Calculated properties

r²SCAN+rVV10 run on monoclinic HfO2(-111) hydroxylated to 2.3 bridged and 2.3 terminal OH groups/nm², surface O atom (bonded to 3 Hf, and to Ru of the adsorbate; 1.4 Å below the adsorbate-free surface's top heavy atom; one of 2 alike) beside the adsorbed product of the step O-H* + RuCp2 → O-Ru(C5H5)* + CpH, adsorbed at a surface density of 0.76 × 10¹⁴ per cm² (remark: the product may have lower forms) finished: shortest bond length O-Hf = 2.18 Å, longest bond length O-Hf = 2.27 Å, bond length O-Ru (to the adsorbate) = 2.20 Å